| formula | space group | case | theory | remark | surface energy σ [J m-2] |
|---|---|---|---|---|---|
| HgZn2S2Se | Imm2, No. 44 | (100)-oriented surface, d_slab = 5.9 Å | PBE+D4 | doubtful: it includes the strain energy of another functional's geometry | 0.5 |
| TiNiGe2 | Pmn21, No. 31 | (100)-oriented surface, d_slab = 5.8 Å | PBEsol | - | 1.3 |